Computed values

At the transition-state theory with Eckart tunneling on PW6B95-D3(BJ)//ωB97X-D3(BJ) level, the gas-phase silylation Al(CH3)2Cl + SiH4 → Al(SiH3)(CH3)Cl + CH4 (remark: not checked against measurements) shows a decadic logarithm of the reaction rate constant in cm³ per molecule per second at 100 °C in the high-pressure limit of -31.7, a decadic logarithm of the reaction rate constant in cm³ per molecule per second at 200 °C in the high-pressure limit of -27.8, a decadic logarithm of the reaction rate constant in cm³ per molecule per second at 300 °C in the high-pressure limit of -25.2 and a decadic logarithm of the reaction rate constant in cm³ per molecule per second at 400 °C in the high-pressure limit of -23.3.

At the transition-state theory with Eckart tunneling on PW6B95-D3(BJ)//ωB97X-D3(BJ) level, the gas-phase reaction Si(CH3)2(N(CH3)2)2 + Si(OH)(NH2)3 → Si(CH3)2(N(CH3)2)(OSi(NH2)3) + HN(CH3)2 (second reactant: a molecular model of a silanol on nitride; surface modeled: silicon nitride) (remark: not checked against measurements; part of the path wasn't followed, so the barrier may be higher) shows a decadic logarithm of the reaction rate constant in cm³ per molecule per second at 100 °C in the high-pressure limit of -25.4, a decadic logarithm of the reaction rate constant in cm³ per molecule per second at 200 °C in the high-pressure limit of -23.7, a decadic logarithm of the reaction rate constant in cm³ per molecule per second at 300 °C in the high-pressure limit of -22.6 and a decadic logarithm of the reaction rate constant in cm³ per molecule per second at 400 °C in the high-pressure limit of -21.8.

At the transition-state theory with Eckart tunneling on ωB97M-V//ωB97X-D3(BJ) level, the gas-phase ligand-exchange reaction TiBr<sub>4</sub> + Al(CH<sub>3</sub>)<sub>3</sub> → Ti(CH<sub>3</sub>)Br<sub>3</sub> + Al(CH<sub>3</sub>)<sub>2</sub>Br (remark: not checked against measurements; overstated, as the saddle lies below the reactants) shows a decadic logarithm of the reaction rate constant in cm³ per molecule per second at 100 °C in the high-pressure limit of -14.3, a decadic logarithm of the reaction rate constant in cm³ per molecule per second at 200 °C in the high-pressure limit of -14.4, a decadic logarithm of the reaction rate constant in cm³ per molecule per second at 300 °C in the high-pressure limit of -14.4 and a decadic logarithm of the reaction rate constant in cm³ per molecule per second at 400 °C in the high-pressure limit of -14.3.

According to transition-state theory with Eckart tunneling on PW6B95-D3(BJ)//ωB97X-D3(BJ), the homogeneous gas-phase protolytic reaction between NbF<sub>5</sub> and HCOOH producing Nb(HCOO)F<sub>4</sub> and HF (remark: the same calculation in ωB97M-V missed its lab check on rates; overstated, as the saddle lies below the reactants) has a decadic logarithm of the reaction rate constant in cm³ per molecule per second at 100 °C in the high-pressure limit of -15.4, a decadic logarithm of the reaction rate constant in cm³ per molecule per second at 200 °C in the high-pressure limit of -15.2, a decadic logarithm of the reaction rate constant in cm³ per molecule per second at 300 °C in the high-pressure limit of -15.0 and a decadic logarithm of the reaction rate constant in cm³ per molecule per second at 400 °C in the high-pressure limit of -14.9.